DFT results

compound & space group & theory & remark & result & measured \\
\hline
tetragonal LiO$_{4}$I & I4$_{1}$/a & PBE & doubtful & mass per unit volume 3.664 g/cm³; c 16.16 Å; average nearest-neighbor distance at the 8-coordinate Li site 2.694 Å & - \\
trigonal CdZnSSe & P3m1 & PBEsol & - & mass per unit volume 5.104 g/cm³; average nearest-neighbour interatomic distance 2.441 Å; length of lattice vector a 4.015 Å; c 6.729 Å; average nearest-neighbor distance at the 4-coordinate Cd site 2.562 Å & - \\
monoclinic MgCdCo$_{2}$O$_{4}$ & Pm & PBEsol & - & mass per unit volume 5.308 g/cm³; average nearest-neighbour interatomic distance 1.972 Å; length of lattice vector a 5.292 Å; lattice parameter b 3.274 Å; c 5.753 Å; cell angle beta (conventional cell) 90.79 degrees & - \\
ReB2 & Pmmn & r2SCAN & - & mass per unit volume 12.54 g/cm³; average nearest-neighbour interatomic distance 1.941 Å; length of lattice vector a 2.899 Å; lattice parameter b 4.617 Å; c 4.114 Å; average nearest-neighbor distance at the 8-coordinate Re site 2.252 Å & ReB2 (hexagonal, P63/mmc): density = 12.68 g/cm³ (theoretical density from lattice) \\
cubic InSn & Pm-3m & PBEsol & - & mass per unit volume 7.420 g/cm³; average nearest-neighbour interatomic distance 3.238 Å; length of lattice vector a 3.739 Å; minimum distance from Sn to any other atom 3.238 Å & - \\
GaB5P3As3 & P3m1 & r2SCAN & - & mass per unit volume 4.400 g/cm³; average nearest-neighbour interatomic distance 2.040 Å; length of lattice vector a 3.361 Å; c 17.03 Å; average nearest-neighbor distance at the 4-coordinate B site 2.043 Å & - \\
trigonal ZrSiO$_{4}$ & P-3m1 & PBEsol & - & mass per unit volume 2.257 g/cm³; average nearest-neighbour interatomic distance 1.746 Å; length of lattice vector a 5.515 Å; c 10.24 Å; average nearest-neighbor distance at the 4-coordinate Zr site 1.920 Å & ZrSiO4 (zircon, I41/amd): density = 4.56 g/cm³ \\
Sc2YAlN4 & C2/m & PBE & - & mass per unit volume 4.640 g/cm³; average nearest-neighbour interatomic distance 2.207 Å; length of lattice vector a 10.62 Å; lattice parameter b 3.199 Å; c 5.591 Å; cell angle beta (conventional cell) 99.45 degrees & - \\
cubic MnTi$_{2}$O$_{4}$ & - & r2SCAN & - & mass per unit volume 4.535 g/cm³; average nearest-neighbour interatomic distance 2.023 Å; length of lattice vector a 8.567 Å; average nearest-neighbor distance at the 6-coordinate Ti site 2.056 Å & density = 4.37 g/cm³ (spinel, pycnometry), a = 8.6 Å (spinel, powder) \\
trigonal WMo$_{2}$N$_{3}$ & P-3m1 & r2SCAN & - & mass per unit volume 11.51 g/cm³; average nearest-neighbour interatomic distance 2.172 Å; length of lattice vector a 2.849 Å; c 17.16 Å & - \\
rock-salt NaBr & - & r2SCAN & - & mass per unit volume 3.265 g/cm³; average nearest-neighbour interatomic distance 2.969 Å; length of lattice vector a 5.937 Å; average nearest-neighbor distance at the 6-coordinate Na site 2.969 Å & density = 3.2 g/cm³ (cubic, 298 K), a = 5.977 Å (NaCl structure, 299 K) \\
rhombohedral WSiC$_{2}$ & R3m & PBEsol & - & mass per unit volume 8.489 g/cm³; average nearest-neighbour interatomic distance 1.927 Å; length of lattice vector a 3.089 Å; c 16.75 Å; average nearest-neighbor distance at the 4-coordinate W site 2.049 Å & - \\